α-cristobalite SiO2(101) at 4.9 NH2/nm², etch step (*O)2SiF2 + HF(g) + HF(g) → (*O)SiF3 + *OH + HF(g) (HF breaking the Si-O back bond, with a second HF as the proton's relay; once the site has reacted with 1 HF), supercell cross-section 1.63 nm² | rev-vdW-DF2//r2SCAN+rVV10 (remark: not checked against measurements; the surface is metastable, as it has a lower form) | total adsorption energy of the two co-adsorbed reactants (negative for exothermic adsorption): -1.28 eV | reaction energy ΔE_r (free reactants → free products): -0.20 eV | reaction energy ΔE at the most favourable site found (isolated reactants to isolated products): -0.44 eV | final-state energy relative to the separated reactants (products still adsorbed): -0.67 eV